First-principles data

HSE06-D3(BJ)//r2SCAN+rVV10 predicts that the etch step (*Ge)(*Si)(*SiCl)SiCl → the surface without it + SiCl2(g) (SiCl2 leaving, with its neighbour's Cl; Ge in place of one of the site's Si neighbours) on Si(100)-(2×1), with one Cl on each dimer atom (1.18 nm² cell) (remark: r2SCAN+rVV10 missed its lab check on barriers; for the first to leave a perfect terrace) has a kinetic barrier of 4.92 eV, a reverse activation energy from the adsorbed products of 0.10 eV and an overall barrier including desorption (largest rise from any state to a later one) of 5.62 eV.